Simulation summary

Formula & Symmetry & System & Theory & Difference between the largest and the smallest expansion along the cell's axes, from 300 K to 1600 K, in dynamics under a universal potential [10⁻⁶/K] \\
\hline
Mg2Ir5B2As & P4/mbm & temperature: 1600 & PET-MAD & 25.7 \\